HSE06 ΔSCF on r2SCAN+rVV10 geometries predicts that an F atom (bonded to W; F-W 1.82 Å; one of 2 alike) of intact adsorbed WF6 on bare AlN(10-10) (coverage 1.08 per nm²) (remark: its lab check passed, but had no case like this; partly dissociated, with a bond stretched by over 18%; at best metastable, as a reacted form is lower; less sure, as electrons probably drifted into a level that the hole pulls down) has a core-level F 1s binding energy (from the vacuum level of the adsorbate-free surface, calibrated to one measured line) of 691.07 eV.
hybrid DFT (HSE06) predicts that Cu-for-Zr substitution in a freestanding 1T-phase ZrS₂ monolayer (remark: r2SCAN+rVV10 and HSE06 give different structures; such sites, shapes and spins missed their lab check) has a distance from the Cu atom to its nearest neighbour, S (charge -2) of 2.43 Å and a Bader charge of the Cu atom (charge -2) of 0.81 e.